Al at the Σ3 symmetric tilt boundary with (111) boundary plane and [1-10] tilt axis in fcc Cu, ground-state solute position, one solute per 0.66 nm² of boundary | r²SCAN | shortest Al-Cu distance from the solute: 2.54 Å | Bader charge of the Al solute: 1.75 e | Voronoi volume of the Al solute: 11.6 Å³